* SH- and H-passivated Ge(100)-2×1 (one of each per dimer, SH lining one side of the row and H the other), Cl atom (in ClMoO2; bonded to Mo) of the adsorbed product of the step S-H* + MoO2Cl2 → S-MoO2Cl* + HCl, adsorbed at an areal density of 0.78/nm²: r2SCAN ΔSCF on r2SCAN+rVV10 geometries (remark: not checked against measurements; the product may have lower forms) initial-state component of the Cl 2p3/2 binding energy shift with respect to Cl bound to Mo in gaseous MoO2Cl2 -0.38 eV